Simulation summary

GGA-PBEsol run on CdZnSSe (P3m1, #156) finished: average electron effective mass = 0.10 m0
PW91 run on GaAl2N3 (P63mc) finished: V/N = 11.1 A^3/atom
vdW-DF-cx run on SnGe2O6 (C2, #5) finished: calculated lowest direct bandgap = 2.774 eV
HSE run on HfSi5C6 (Pm, #6) finished: calculated lowest direct bandgap = 2.313 eV
GGA-PBE run on HfTiV2O8 (P2, #3), +1.6% (001) biaxial strain, out-of-plane dimension fixed finished: mean nearest-neighbour distance = 1.942 angstrom, minimum first-shell coordination distance d_min of V = 1.913 angstrom, distance from vanadium to the furthest atom in its first coordination sphere = 2.053 angstrom
HSE06@PBE run on Cs3AgO (P63/mmc, #194) finished: calculated band-gap energy = 2.59 eV
PBE+D3(BJ) run on antimony(III) oxyfluoride (Pna21, #33) finished: crystallographic density Dx = 5.129 g cm⁻³, mean nearest-neighbour distance = 2.008 angstrom, b = 7.603 angstrom, closest interatomic contact involving antimony = 2.001 angstrom
PET-OMat-S (machine-learned potential) run on PtNiSn2 (P-3m1, #164) finished: lowest optical phonon frequency at Γ (imaginary shown as negative) = 113.6 1/cm
r²SCAN+rVV10 run on tantalum monocarbide (P3m1, #156) finished: calculated band-gap energy = 0.00 eV
LDA run on TiNbO4 (I-4m2), +1.5% uniaxial strain along [100] finished: total magnetic moment per atom = 0.07 μB/atom
PET-OMat-S (machine-learned potential) run on Cd5S4Se (I4/mmm, #139) finished: heat of formation = -0.50 eV/atom
GW (G0W0 from PBE) run on wurtzite zinc(II) selenide, (0001)-plane biaxial strain: +1.5% finished: calculated band-gap energy = 2.34 eV [experiment: unstrained ZnSe (wurtzite, P63mc): band gap 2.8 eV]